First-principles data

* Al$_{4}$Ca (space group No. 139), O$_{\mathrm{i}}$-v$_{\mathrm{Al}}$ associate, one Al removed from the 4d site: RPBE (remark: not checked against measurements) ΔE$_{f}$ relative to the most stable O site (Al-rich limit set by E$_{f}$ = 0 for a native defect) 0.35 eV, ΔE$_{f}$ relative to the most stable O site (Ca-rich limit set by E$_{f}$ = 0 for a native defect) 0.00 eV, E$_{f}$ − E$_{f}$,min for O sites at mid-range chemical potentials 0.03 eV
* scandium monosilicide (space group No. 63), O$_{\mathrm{i}}$-v$_{\mathrm{Sc}}$ associate, in a hole beside the vacant site: GGA-PBEsol (remark: not checked against measurements) ΔE$_{f}$ relative to the most stable O site (Sc-rich limit set by E$_{f}$ = 0 for a native defect) 5.61 eV, ΔE$_{f}$ relative to the most stable O site (Si-rich limit set by E$_{f}$ = 0 for a native defect) 1.12 eV, E$_{f}$ − E$_{f}$,min for O sites at mid-range chemical potentials 2.82 eV
* Al3Li (space group Pm-3m), interstitial O next to a vacancy of Al: r²SCAN (remark: not checked against measurements; may not be converged with the cell's size) ΔE$_{f}$ relative to the most stable O site (Al-rich limit set by E$_{f}$ = 0 for a native defect) 0.92 eV, ΔE$_{f}$ relative to the most stable O site (Li-rich limit set by E$_{f}$ = 0 for a native defect) 0.79 eV, E$_{f}$ − E$_{f}$,min for O sites at mid-range chemical potentials 0.86 eV
* Nb (space group Im-3m), interstitial O next to a vacancy of Nb: r²SCAN (remark: not checked against measurements) relative formation energy of O (most stable site = 0) 2.12 eV
* Al$_{2}$Ca (space group No. 227), O$_{\mathrm{i}}$-v$_{\mathrm{Ca}}$ associate: RPBE (remark: not checked against measurements) ΔE$_{f}$ relative to the most stable O site (Al-rich limit set by E$_{f}$ = 0 for a native defect) 0.45 eV, ΔE$_{f}$ relative to the most stable O site (Ca-rich limit set by E$_{f}$ = 0 for a native defect) 2.40 eV, E$_{f}$ − E$_{f}$,min for O sites at mid-range chemical potentials 1.43 eV